DFT results

We ran r2SCAN on heavily vanadium-doped β-Ga2O3 (C2/m) with dopants occupying 4.17% of the gallium sites (1.6×10²¹ atoms/cm³) (periodic array of neutral dopants, site beside 6 O, at the undoped r2SCAN lattice, site symmetry m, no spin-orbit coupling) (remark: not checked against measurements) and found that its mean energy of the second-lowest majority-spin V d level in the conduction band (above the valence band edge) is 5.66 eV, its bottom of the second-lowest majority-spin V d level in the conduction band (above the valence band edge) is 5.13 eV, its top of the second-lowest majority-spin V d level in the conduction band (above the valence band edge) is 6.12 eV, its filling of the second-lowest majority-spin V d level in the conduction band is 0.0 % and its share on V of the second-lowest majority-spin V d level in the conduction band is 54 %.